Computed values

* alluaudite-like Na3In2P3O12: r2SCAN E_f -2.36 eV atom⁻¹
* SnMoTi2 (P4/mmm, No. 123): r2SCAN E_f -0.34 eV atom⁻¹
* SnNa2Cl6 (R3, No. 146): r2SCAN E_f -1.59 eV atom⁻¹
* NiBa (P6_3/mmc, No. 194): PBE E_f 0.01 eV atom⁻¹
* CoLaGe (P4/nmm, No. 129): r²SCAN+rVV10 E_f -0.60 eV atom⁻¹
* AlTlI4 (P2_1/m, No. 11): r²SCAN+rVV10 E_f -0.74 eV atom⁻¹
* AlCsO2 (Fd-3m, No. 227): r2SCAN E_f -2.79 eV atom⁻¹
* Zn3S2F2 (C2, No. 5): r²SCAN+rVV10 E_f -1.64 eV atom⁻¹
* BiMg2I (I-42d, No. 122): r2SCAN E_f -0.53 eV atom⁻¹
* Al2Mg3O6 (C2/m, No. 12): r2SCAN E_f -3.05 eV atom⁻¹
* Sn2Cu8S9 (P1, No. 1): r2SCAN E_f -0.37 eV atom⁻¹
* LaPd (Cmcm): r2SCAN E_f -0.84 eV atom⁻¹; vs experiment: formation enthalpy -150 kJ/mol (298 K, high temperature calorimetry)
* Ti2Sc2O7 (C2/m, No. 12): r2SCAN E_f -3.56 eV atom⁻¹
* Ni4Mn3Sb3 (Imm2, No. 44): r2SCAN E_f -0.30 eV atom⁻¹
* CuNiAc2 (Fm-3m, No. 225): r2SCAN E_f -0.05 eV atom⁻¹
* Rh2NdSb2 (P4/nmm, No. 129): r2SCAN E_f -0.88 eV atom⁻¹